Formula & Space group & Case & Theory & Remark & Result \\
\hline
NaLiCdTiO$_{4}$ & I$\bar{4}$, No. 82 & -1.5% equibiaxial strain in (001) & DFT-r2SCAN & - & E$_{strained}$ − E$_{unstrained}$ 0.878 meV per atom; avg. in-plane stress (+ = tension) -0.724 GPa \\
zinc-blende GaAs & F-43m & +1.5% uniaxial strain along [001] & DFT-PBEsol & - & E$_{strained}$ − E$_{unstrained}$ 1.256 meV per atom; uniaxial stress (+ tensile, − compressive) 1.213 GPa \\
HgZn$_{7}$S$_{6}$Te$_{2}$ & P3m1, No. 156 & +1% equibiaxial strain in (0001) & DFT-r2SCAN & - & E$_{strained}$ − E$_{unstrained}$ 1.770 meV per atom; avg. in-plane stress (+ = tension) 1.237 GPa \\
tetragonal ZrO$_{2}$ & - & +1.5% shear, axes [100] and [001] & vdW-DF2 & - & E$_{strained}$ − E$_{unstrained}$ 0.076 meV per atom; τ$_{shear}$ 0.122 GPa \\
pyroxene-type BiGaO$_{3}$ & - & uniaxially strained by +1.2% along [001] & r²SCAN+D4 & - & E$_{strained}$ − E$_{unstrained}$ 0.443 meV per atom; uniaxial stress (+ tensile, − compressive) 0.863 GPa \\
Zr$_{2}$CuAs$_{4}$ & P$\bar{4}$m2, No. 115 & -0.75% equibiaxial strain in (001) & MACE-MPA-0 (machine-learned potential) & - & E$_{strained}$ − E$_{unstrained}$ 1.218 meV per atom; avg. in-plane stress (+ = tension) -1.436 GPa \\
cubic ZnS & - & +0.5% equibiaxial strain in (111) & Stillinger-Weber (force field) & - & E$_{strained}$ − E$_{unstrained}$ 0.301 meV per atom; avg. in-plane stress (+ = tension) 0.477 GPa \\
gamma-TiAl & P4/mmm & +3.6% shear strain between [001] and [110] & PET-OMAD-S (machine-learned potential) & - & E$_{strained}$ − E$_{unstrained}$ 6.969 meV per atom; τ$_{shear}$ 3.934 GPa \\
WSe3 & Pm-3m & +2.4% biaxial strain in the (001) plane & SOGGA11 & doubtful & E$_{strained}$ − E$_{unstrained}$ 17.22 meV per atom \\
YSeO$_{3}$F & P2$_{1}$/m, No. 11 & uniaxially strained by +1.5% along [100] & PET-MAD-S 1.6 (machine-learned potential) & - & E$_{strained}$ − E$_{unstrained}$ 1.633 meV per atom; uniaxial stress (+ tensile, − compressive) 1.985 GPa \\
HfZr$_{2}$SiC$_{4}$ & P3m1, No. 156 & +1.5% biaxial strain parallel to (11$\bar{2}$0), zero out-of-plane strain & SevenNet-l3i5+D3(BJ) (machine-learned potential) & - & E$_{strained}$ − E$_{unstrained}$ 6.973 meV per atom; avg. in-plane stress (+ = tension) 4.954 GPa \\
BeGaAlSe4 & I-4 & +1.6% biaxial strain in the (001) plane & DFT-r2SCAN & - & E$_{strained}$ − E$_{unstrained}$ 2.841 meV per atom; avg. in-plane stress (+ = tension) 1.233 GPa \\
Sc$_{2}$CuAgSn$_{2}$S$_{6}$ & Cm, No. 8 & uniaxially strained by +2% along [100] & PET-OMAD-S (machine-learned potential) & - & E$_{strained}$ − E$_{unstrained}$ 1.053 meV per atom; uniaxial stress (+ tensile, − compressive) 0.840 GPa \\
Zr$_{3}$S$_{2}$Se$_{4}$ & P$\bar{3}$m1, No. 164 & +2% biaxial strain parallel to (0001), zero out-of-plane strain & DFT (LDA) & - & E$_{strained}$ − E$_{unstrained}$ 8.703 meV per atom; avg. in-plane stress (+ = tension) 2.935 GPa \\
InGaAl2N4 & R3m & -2.4% biaxial strain in the (0001) plane & rSCAN & - & E$_{strained}$ − E$_{unstrained}$ 18.74 meV per atom; avg. in-plane stress (+ = tension) -10.66 GPa \\
AlBP$_{2}$ & Pmn2$_{1}$, No. 31 & uniaxially strained by +0.75% along [100] & PET-OMat-S (machine-learned potential) & - & E$_{strained}$ − E$_{unstrained}$ 0.505 meV per atom; uniaxial stress (+ tensile, − compressive) 1.355 GPa \\